{"compound": "hydroxylated monoclinic HfO₂(-111) surface (2.3 terminal OH/nm², 2.3 bridging OH/nm²)", "system": "surface Hf atom (bonded to 6 O, and to F of the adsorbate; 1.5 Å below the adsorbate-free surface's top heavy atom; one of 3 alike) beside the adsorbed product of the step O-H* + MoF6 → O-MoF5* + HF, adsorbate coverage of 0.76 per nm²", "method": "HSE06 ΔSCF on r²SCAN+rVV10 geometries", "remark": "its lab check passed, but had no case like this; the product may have lower forms; less sure for a transition metal in a compound", "Hf 4f7/2 binding energy shift relative to the substrate peak [eV]": 0.38}
{"compound": "amorphous SiO₂ with a surface OH density of 4.1 nm⁻²", "system": "Hf atom (in C16H41HfN4; bonded to 4 N, and to O of the surface) of reacted Hf(NEt2)4 (turned into C16H41HfN4 (with H from the slab, on O)), adsorbate coverage of 0.34 per nm²", "method": "PBEsol ΔSCF on r²SCAN+rVV10 geometries", "remark": "not checked against measurements; one small patch, and a learned potential made the glass; the surface is metastable, as it has a lower form; other products may be lower; less sure for a transition metal in a compound", "core-level Hf 4f7/2 binding-energy shift (relative to Hf bonded to 4 N in gaseous Hf(NEt2)4) [eV]": 0.52}